Crystal & Symmetry & System & Functional & Remark & Result \\
\hline
hexagonal AlV2N & P6_3/mmc & - & r2SCAN & - & atomic volume 11.7 Å³/atom \\
hexagonal Hf4AlN3 & P6_3/mmc & dilute Mo impurity & r2SCAN & - & solution energy of Mo 1.16 eV; dissolution energy of molybdenum at saturation 1.35 eV; relaxation volume of the Mo solute 0.7 Å³ \\
(211) cubic Ti4As3 surface & I-43d & - & r2SCAN & - & surface energy γ 1.45 J m⁻² \\
CdZnTe2 & I-42d & (100) surface & r2SCAN+rVV10 & - & surface energy γ 0.50 J m⁻² \\
hexagonal BiPd2Te & P-6m2 & - & r2SCAN & - & total magnetic moment per atom 0.00 Bohr magnetons per atom \\
tetragonal Dy2Ba3O6 & I4/mmm & - & HSE06 & 4f levels left out & computed direct band gap 4.07 eV; computed band gap including spin-orbit coupling 4.08 eV \\
Pr2CuAg & P4/mmm & - & r2SCAN & 4f moments left out & total magnetic moment per atom 0.00 Bohr magnetons per atom \\
Sr2SnO4 & Cmce & interstitial H & derived from HSE06, and from the study of a defect (r2SCAN, against HSE06's band edges) & - & E_form(H⁺) at the H donor level 1.83 eV \\
orthorhombic FeBiBa2Se5 & Pnma & - & r2SCAN+rVV10 & - & shear modulus μ 18 GPa; elastic modulus (E) 46 GPa \\
hexagonal Be2Ti & P6/mmm & - & r2SCAN+rVV10 & - & atomic volume 11.3 Å³/atom \\
Li2TcI6 & R-3 & - & HSE06 & - & computed direct band gap 1.82 eV \\
tetragonal Al2SeO6 & P4_2/mnm & - & G₀W₀@r2SCAN (with r2SCAN's spin-orbit coupling added) & - & computed G0W0+SOC direct band gap 4.46 eV; computed G₀W₀+SOC gap difference E_g(direct) − E_g(fundamental) 0.00 eV \\